Crystal & Symmetry & Case & Theory & Remark & Result \\
\hline
Ga4Al3NSb6 & R3m & - & PET-MAD-S 1.6 (machine-learned potential) & without LO-TO splitting & highest zone-center phonon frequency 615 cm-1 \\
CuAl3P2Se2 & P-4m2 & - & r²SCAN & - & formation energy -0.75 eV/atom \\
PbSi4C & Imm2 & -1.2% uniaxial strain along [010] & PET-OMat-S (machine-learned potential) & - & lowest optical phonon at the zone centre (negative if imaginary) 78.22 cm⁻¹ \\
W2MnRu & Fm-3m & - & WC & doubtful & mean Fermi velocity 2.868 10⁵ m/s \\
ordered Sr0.5Ca0.5AgGa & P-3m1 & - & MACE-MPA-0 (machine-learned potential) & - & volume 24.6 Å³/atom \\
spinel cadmium indate & Fd-3m & +1.2% biaxial strain in the (111) plane & MACE-MPA-0 (machine-learned potential) & without LO-TO splitting & highest zone-center phonon frequency 559 cm-1 \\
Pd2Zn3 & R-3m & - & r²SCAN & - & density of states within about 0.2 eV of the Fermi level 0.188 states/eV per atom \\
ordered LaZnAs0.75P0.25 & Imm2 & - & PET-OMat-S (machine-learned potential) & - & shear modulus (Hill average) 41.28 GPa; Young's modulus (Hill average) 103.4 GPa; highest zone-centre vibration of the computed cell 289.9 cm⁻¹; energy of mixing from LaZnAs and LaZnP in the P63/mmc structure 4.640 meV/atom; Poisson's ratio (Hill average) 0.253; longitudinal speed of sound in a polycrystal 4.343 km/s \\
MgHfPd2 & Fm-3m & +1% biaxial strain in the (111) plane & r²SCAN & - & lattice constant a 6.500 Å; density 10.05 g/cm³; mean distance to the nearest neighbour 2.775 Å; shortest distance from Mg to its first shell of neighbours 2.773 Å; longest distance from Mg to its first shell of neighbours 2.828 Å; strain normal to the (111) plane -0.935 % \\
Hf2TeSe4S2 & C2 & - & rVV10 & doubtful & mean electron effective mass 1.03 m_e \\
K3AuC4N4 & R3c & - & vdW-DF-cx & - & calculated band gap 4.40 eV \\
Na2ThAs2 & P-3m1 & -1.2% biaxial strain in the (11-20) plane & LC-ωPBE & - & volume 25.3 Å³/atom \\